rhombohedral Pb3MgSe2Te2 in #160
functional: r²SCAN
remark: without LO-TO splitting
top optical phonon: 212 cm-1

tetragonal Li2MgZnSb2 in #115
functional: PBEsol
remark: without LO-TO splitting
top optical phonon: 348 cm-1

monoclinic Cs2BaCd2Se4 in #12
functional: PBEsol
remark: without LO-TO splitting
top optical phonon: 194 cm-1

trigonal MgZn5S4Se2 in #156, (0001) in-plane biaxial strain of -2%
functional: r²SCAN
remark: without LO-TO splitting
top optical phonon: 403 cm-1

cubic V2MoCr in #225, uniaxial [110] strain of +1.5%
functional: r²SCAN
remark: without LO-TO splitting
top optical phonon: 308 cm-1

CdIn2SiO6 in R3
functional: MACE-MPA-0+D3(BJ) (machine-learned potential)
remark: without LO-TO splitting
top optical phonon: 686 cm-1

trigonal In2AlAs3 in #156
functional: r²SCAN
remark: without LO-TO splitting
top optical phonon: 356 cm-1

cubic HfRhP in #216
functional: SevenNet-l3i5+D3(BJ) (machine-learned potential)
remark: without LO-TO splitting
top optical phonon: 248 cm-1

orthorhombic ZrPtAg2 in #63
functional: MACE-MPA-0 (machine-learned potential)
remark: without LO-TO splitting
top optical phonon: 174 cm-1

tetragonal Ba3In2O6 in #139, under +1.5% shear between [110] and [001]
functional: HSE06
remark: without LO-TO splitting
top optical phonon: 576 cm-1

SrZnO2 in R-3m, +2% biaxial strain in the (10-10) plane
functional: PBEsol
remark: without LO-TO splitting
top optical phonon: 735 cm-1

Ga2Te3 in Imm2
functional: r²SCAN
remark: without LO-TO splitting
top optical phonon: 227 cm-1

orthorhombic Li3Lu2ScPt3Si3 in #44
functional: PET-OMAD-S (machine-learned potential)
remark: without LO-TO splitting
top optical phonon: 401 cm-1

RbKBr2F2 in Cmcm, +3% biaxial strain in the (100) plane, other dimensions held
functional: PBEsol
remark: without LO-TO splitting
top optical phonon: 277 cm-1

beta-ZrMo2O8, uniaxial [100] strain of -1%
functional: r²SCAN
remark: without LO-TO splitting
top optical phonon: 1028 cm-1

monoclinic TiReSn2S8 in #12, keeping the ZrReSn2S8 lattice
functional: PBEsol
remark: without LO-TO splitting
top optical phonon: 358 cm-1

tetragonal ZnSc3Ru2 in #123
functional: vdW-DF2
remark: without LO-TO splitting
top optical phonon: 276 cm-1

Sc4CS2 in Cmmm
functional: SevenNet-l3i5 (machine-learned potential)
remark: without LO-TO splitting
top optical phonon: 404 cm-1

Li2MgGeSe3S in P1
functional: PBEsol
remark: without LO-TO splitting
top optical phonon: 390 cm-1

monoclinic Tl2HSBr in #11
functional: r²SCAN
remark: without LO-TO splitting
top optical phonon: 2620 cm-1

tetragonal V5Al in #123
functional: PET-OMat-S (machine-learned potential)
remark: without LO-TO splitting
top optical phonon: 324 cm-1

rhombohedral Ta2PtCu3 in #166
functional: HSE06
remark: without LO-TO splitting
top optical phonon: 344 cm-1

trigonal Ba2TiMnSe6 in #164, (0001) in-plane biaxial strain of +0.75%
functional: r²SCAN
remark: not the ground state; without LO-TO splitting
top optical phonon: 301 cm-1

tetragonal Mg2Cd3ZnSe6 in #115
functional: PET-MAD-S 1.6 (machine-learned potential)
remark: without LO-TO splitting
top optical phonon: 328 cm-1